(Pb, F) co-doped anatase TiO$_2$ (1 Pb_Ti + 2 F_O in 16 f.u.), most stable ordering identified (P-4m2), optimized at zero stress
functional: r2SCAN+rVV10
remark: not checked against measurements
Pb-site ECoN: 6
greatest distance of any Pb atom from its ideal site: 0.00 Å
greatest distance of any O atom from its ideal site: 0.59 Å
greatest distance of any F atom from its ideal site: 0.85 Å